Calculated properties

Calculations on the (010) face of Ba3In2(PO4)4 in #14 (terminated by 2 O, with O beneath, from the bulk band edges) with HSE06 hybrid DFT yield an electron affinity (EA) of 1.72 eV.
Calculations on the complex formed by C replacing N and B replacing Si (C_{N}–B_{Si}) in beta-trisilicon tetranitride with HSE06 hybrid DFT (remark: shallow levels aren't counted) yield a max. stable charge state of 2 e and a most negative stable charge state of -2 e.
Calculations on the (100) face of Zn3BeO4 in #31 (O-terminated, with 2 Zn beneath, from the bulk band edges) with r2SCAN meta-GGA yield an electron affinity (EA) of 3.93 eV.
With r2SCAN+rVV10, we obtain for the (0001) surface of YAgTeS in R-3m (ending in S over Y) a shift of the outer S atoms toward the vacuum, relative to the slab midplane of 0.13 Å.
Calculations on the (103) face of gamma-SrRh2As2 (Rh-terminated, with As beneath) with r2SCAN meta-GGA yield an average surface stress (fxx + fyy)/2 (positive in tension) of 0.3 N/m.
With r2SCAN meta-GGA, we obtain for the (0001) face of Sc4Pd2AuZn in #166 (Au-terminated, with Sc beneath and, on the other side, Sc-terminated, with Pd beneath) an average surface energy of 1.37 J m-2 and an azimuthally averaged mean surface stress (tensile > 0) of 1.7 N/m.
Calculations on the (010) face of alpha-cobalt(II) metavanadate (terminated by a half-occupied layer of CoV2O6, with CoV2O6 beneath) with r2SCAN+U yield a shift of the outer Co atoms toward the vacuum, relative to the slab midplane of -0.14 Å.
Calculations on the (001) surface of NiSbTe in Pmn21 (ending in Sb over Ni) with r2SCAN meta-GGA yield an E_vac − EF of 4.50 eV.
Calculations on a Sb-site vacancy (V_{Sb}) in Ga2AlSb3 in #119 (Wyckoff site 2c, atomic coordinates 0, 0.5, 0.25) with r2SCAN+rVV10 with HSE06 band edges (remark: further charges may be stable) yield a no. of unpaired e⁻ (charge +1) of 0.00, a no. of unpaired e⁻ (charge 0) of 1, a no. of unpaired e⁻ (charge -1) of 0.00 and a no. of unpaired e⁻ (charge -3) of 0.00.
Calculations on Y migration by the vacancy mechanism in Y4Zr3O12 in P-1 (charge: 3, path: the easiest) with HSE06 on a learned potential's paths yield a diffusion energy barrier of 2.70 eV.
With r2SCAN with HSE06 band edges, we obtain for S replacing P (S_{P}) in Zn7P10 in #43 (16b (0.08 0.25 0.21), allowed μi giving the lowest defect E_form) (remark: further charges may be stable) a defect formation energy at the valence band maximum (q = +1) of -0.61 eV and a defect formation energy at the valence band maximum (q = 0) of 1.49 eV.
With r2SCAN+rVV10, we obtain for Cu2PS5 in #1 a shortest P–S bond length of 1.99 Å, a minimum S–S interatomic distance of 2.07 Å and a shortest Cu–S bond length of 2.25 Å.
With r2SCAN with HSE06 band edges, we obtain for Al on Mg's site in wolframite-type MgWO4 in P2/c (in the growth that favours it most) (remark: further charges may be stable) a defect formation energy at the valence band maximum (q = +1) of -3.04 eV and a defect formation energy at the valence band maximum (q = 0) of 0.94 eV.
Calculations on the complex formed by Sc replacing Si and Be replacing Si (Sc_{Si}–Be_{Si}) in 4H-carborundum in #186 with HSE06 hybrid DFT (remark: Be_Si–Sc_Si can rearrange into a lower defect) yield a pair binding energy for Be_{Si}⁰ + Sc_{Si}⁰ → (Be_{Si}–Sc_{Si})⁰ (positive if bound) of 1.00 eV, a pair binding energy for Be_{Si}⁻¹ + Sc_{Si}⁰ → (Be_{Si}–Sc_{Si})⁻¹ (positive if bound) of 0.92 eV, a pair binding energy for Be_{Si}⁻¹ + Sc_{Si}⁻¹ → (Be_{Si}–Sc_{Si})⁻² (positive if bound) of 0.11 eV and a pair binding energy for Be_{Si}⁻² + Sc_{Si}⁻¹ → (Be_{Si}–Sc_{Si})⁻³ (positive if bound) of -0.81 eV.
With r2SCAN+rVV10 with HSE06 band edges, we obtain for a Cl interstitial (Cl_{i}) in antifluorite dipotassium hexachloroplatinate (at the chemical potentials of the host's decomposition phases) (remark: further charges may be stable) a formation energy for EF in the middle of the band gap of 2.33 eV.
With r2SCAN meta-GGA, we obtain for the (0001) face of NiGaV3Se8 in #160 (Ni-terminated, with 3 Se beneath) an E_vac − EF of 5.21 eV.